{"compound": "LiH3N3C3Se3Cl", "space_group": "R3m", "method": "DFT-r2SCAN", "volume [Å³/atom]": 18.2}
{"compound": "wurtzite SiGe", "method": "DFT (LDA)", "volume [Å³/atom]": 20.7}
{"compound": "AgCoLa2", "space_group": "P21/m", "system": "-1.5% uniaxial strain along [010]", "method": "PET-OMat-S (machine-learned potential)", "remark": "doubtful: it relaxed to a cell whose proportions differ from the given one's by over 8%", "volume [Å³/atom]": 25.8}
{"compound": "Al7PAs6", "space_group": "R3m", "system": "-1% biaxial strain in the (0001) plane", "method": "DFT-PBEsol", "volume [Å³/atom]": 22.2}
{"compound": "SnPbAg2O4", "space_group": "P-6m2", "system": "at 9 GPa", "method": "DFT-r2SCAN", "volume [Å³/atom]": 15.5}
{"compound": "Ga4Sc5", "space_group": "C2/m", "method": "DFT-PBEsol", "volume [Å³/atom]": 19.0}
{"compound": "Pt3Nb2", "space_group": "I4/mmm", "method": "PET-OMAD-S (machine-learned potential)", "volume [Å³/atom]": 15.7}
{"compound": "RuAl2", "space_group": "I4/mmm", "system": "-0.75% biaxial strain in the (100) plane", "method": "AM05", "volume [Å³/atom]": 13.5}